Calculated properties

With r2SCAN with semicore states, we obtain for an In atom (bonded to 5 O at 2.11 to 2.22 Å) in amorphous In-Ga mixed oxide with a molar In-to-Ga ratio of 1:1 (pristine structure from quench run 6) (remark: such values missed their lab check, which had only other elements; a learned potential made the glass; the sign means little, as η is near 1) a ¹¹⁵In C_Q of -225 MHz.

With LAK on r2SCAN geometries, we obtain for an In atom (bonded to 5 O; 2.27 Å from the defect) at an O vacancy holding two H (charge 0; as two H on metals; the missing O was bonded to 3 In; nearest metals In at 1.8 Å, In at 2.3 Å, In at 2.4 Å, In at 3.1 Å and In at 3.3 Å) in amorphous In-Zn oxide (In:Zn = 5:1) (remark: such values missed their lab check, which had only other elements; a learned potential made the glass) a ¹¹⁵In C_Q of 291 MHz.

With DFT (r2SCAN), we obtain for an In atom (neighbours O at 2.11, 2.13, 2.15, 2.24, 2.25 and 2.39 Å; nearest metal In at 3.35 Å; 3.11 Å from the defect) at interstitial H (charge +1; as a hydroxyl; nearest metals Ga at 2.4 Å, In at 2.6 Å, Ga at 2.9 Å, In at 2.9 Å and In at 3.1 Å) in amorphous In-Ga mixed oxide with a molar In-to-Ga ratio of 2:1 (remark: such values missed their lab check, which had only other elements; a learned potential made the glass) a ¹¹⁵In C_Q of 196 MHz and a quadrupole asymmetry parameter η of 0.47.

Calculations on an In atom (bonded to 6 O at 2.12 to 2.19 Å) in amorphous In-Ga mixed oxide with a molar In-to-Ga ratio of 3:1 (pristine structure from quench run 8) with r2SCAN with semicore states (remark: such values missed their lab check, which had only other elements; a learned potential made the glass; the sign means little, as η is near 1) yield a ¹¹⁵In C_Q of 87 MHz.

Calculations on an In atom (bonded to 5 O at 2.03 to 2.24 Å) in In-Ga-Zn oxide (amorphous, 2:3:1 metal atomic ratio) (pristine structure from quench run 4) with LAK on r2SCAN geometries (remark: such values missed their lab check, which had only other elements; a learned potential made the glass; the sign means little, as η is near 1) yield a ¹¹⁵In C_Q of -308 MHz.

Calculations on an In atom (bonded to 5 O at 2.05 to 2.26 Å) in amorphous In-Ga-Zn oxide (In:Ga:Zn = 3:2:1) (defect-free, quenched sample 8) with LAK on r2SCAN geometries (remark: such values missed their lab check, which had only other elements; a learned potential made the glass) yield a ¹¹⁵In C_Q of -139 MHz.

With DFT (r2SCAN), we obtain for an In atom (neighbours O at 2.14, 2.16, 2.18, 2.18, 2.21 and 2.37 Å; nearest metal Ga at 2.97 Å; 3.99 Å from the defect) at an O vacancy (charge +2; the missing O was bonded to 3 Ga; nearest metals Ga at 1.4 Å, Ga at 2.2 Å, Ga at 2.4 Å, Ga at 3.4 Å and Ga at 3.5 Å) in amorphous In-Ga mixed oxide with a molar In-to-Ga ratio of 1:5 (remark: such values missed their lab check, which had only other elements; a learned potential made the glass; the structure isn't a minimum in HSE06; includes a lasting rearrangement of the glass) a ¹¹⁵In C_Q of -166 MHz and a quadrupole asymmetry parameter η of 0.86.

Calculations on an In atom (bonded to 4 O; to 5 O without the defect; 2.31 Å from the defect) at an O vacancy (charge +2; the missing O was bonded to 2 In and 2 Zn; nearest metals Zn at 2.1 Å, In at 2.2 Å, In at 2.3 Å, Zn at 2.4 Å and Zn at 3.2 Å) in In-Ga-Zn oxide (amorphous, 5:1:6 metal atomic ratio) with LAK on r2SCAN geometries (remark: such values missed their lab check, which had only other elements; a learned potential made the glass) yield a ¹¹⁵In C_Q of -212 MHz.

Calculations on an In atom (bonded to 5 O; 3.19 Å from the defect) at an O vacancy holding one H (charge -1; as H on metal; the missing O was bonded to 3 In and 1 Zn; nearest metals In at 2.0 Å, In at 2.0 Å, Zn at 2.3 Å, In at 2.5 Å and In at 3.7 Å) in amorphous In-Ga-Zn oxide (In:Ga:Zn = 5:1:3) with LAK on r2SCAN geometries (remark: such values missed their lab check, which had only other elements; a learned potential made the glass; it may ionize in a larger cell; metals trap two of the electrons, and in HSE06 such forms are almost never as stable as charge +1) yield a ¹¹⁵In C_Q of 242 MHz.

Calculations on an In atom (bonded to 6 O; 3.23 Å from the defect) at interstitial H (charge +1; as a hydroxyl; nearest metals In at 2.5 Å, In at 2.6 Å, Ga at 2.9 Å, In at 3.2 Å and In at 3.5 Å) in low-density non-crystalline InGaZnO$_4$ (mass density 5.53 g/cm³) with DFT (r2SCAN) (remark: such values missed their lab check, which had only other elements; a learned potential made the glass) yield a ¹¹⁵In C_Q of 202 MHz and a quadrupole asymmetry parameter η of 0.77.

With LAK on r2SCAN geometries, we obtain for an In atom (bonded to 6 O; 3.73 Å from the defect) at interstitial H (charge +1; as a hydroxyl; nearest metals Ga at 2.4 Å, In at 2.5 Å, Zn at 2.6 Å, Zn at 2.7 Å and In at 3.2 Å) in amorphous In-Ga-Zn oxide (In:Ga:Zn = 2:1:3) (remark: such values missed their lab check, which had only other elements; a learned potential made the glass; includes a lasting rearrangement of the glass) a ¹¹⁵In C_Q of 112 MHz.

Calculations on an In atom (bonded to 6 O; 3.76 Å from the defect) at an O vacancy holding one H (charge -1; as H on metal; the missing O was bonded to 3 In; nearest metals In at 1.7 Å, In at 1.9 Å, In at 2.2 Å, In at 3.3 Å and In at 3.7 Å) in amorphous In-Zn oxide (In:Zn = 2:1) with HSE06 on r2SCAN geometries (remark: such values missed their lab check, which had only other elements; a learned potential made the glass; it may ionize in a larger cell; metals trap two of the electrons, and in HSE06 such forms are almost never as stable as charge +1; the sign means little, as η is near 1) yield a ¹¹⁵In C_Q of 191 MHz.

Calculations on an In atom (bonded to 5 O at 2.09 to 2.16 Å) in In-Ga-Zn oxide (amorphous, 1:4:1 metal atomic ratio) (pristine structure from quench run 8) with LAK on r2SCAN geometries (remark: such values missed their lab check, which had only other elements; a learned potential made the glass) yield a ¹¹⁵In C_Q of 118 MHz.

Calculations on an In atom (neighbours O at 2.09, 2.15, 2.18, 2.23 and 2.55 Å; H at 1.82 Å; nearest metal Zn at 2.80 Å; 1.82 Å from the defect) at an O vacancy with one H 3.4 Å away (charge -1; as H on metal; the missing O was bonded to 3 In and 1 Zn; the metals nearest to the vacant site are Zn at 1.6 Å, In at 1.9 Å, In at 1.9 Å, In at 2.8 Å and In at 3.4 Å) in amorphous In-Zn mixed oxide with a molar In-to-Zn ratio of 1:1 with LAK on r2SCAN geometries (remark: such values missed their lab check, which had only other elements; a learned potential made the glass; it may ionize in a larger cell; metals trap two of the electrons, and in HSE06 such forms are almost never as stable as charge +1) yield a ¹¹⁵In C_Q of -225 MHz and a quadrupole asymmetry parameter η of 0.59.

Calculations on an In atom (bonded to 6 O; 3.98 Å from the defect) at an O vacancy with one H 3.6 Å away (charge -1; as H on metal; the missing O was bonded to 1 Ga and 3 Zn; the metals nearest to the vacant site are Zn at 1.2 Å, Ga at 1.6 Å, Zn at 2.4 Å, Ga at 3.0 Å and Ga at 3.5 Å) in In-Ga-Zn oxide (amorphous, 1:3:2 metal atomic ratio) with LAK on r2SCAN geometries (remark: such values missed their lab check, which had only other elements; a learned potential made the glass; metals trap two of the electrons, and in HSE06 such forms are almost never as stable as charge +1) yield a ¹¹⁵In C_Q of -340 MHz.

With DFT (r2SCAN), we obtain for an In atom (bonded to 5 O; 2.76 Å from the defect) at interstitial H (charge -1; as a hydroxyl; nearest metals Zn at 2.6 Å, In at 2.8 Å, Ga at 2.8 Å, In at 2.8 Å and Zn at 2.9 Å) in In-Ga-Zn oxide (amorphous, 3:1:2 metal atomic ratio) (remark: such values missed their lab check, which had only other elements; a learned potential made the glass; it may ionize in a larger cell; metals trap two of the electrons, and in HSE06 such forms are almost never as stable as charge +1) a ¹¹⁵In C_Q of -126 MHz and a quadrupole asymmetry parameter η of 0.72.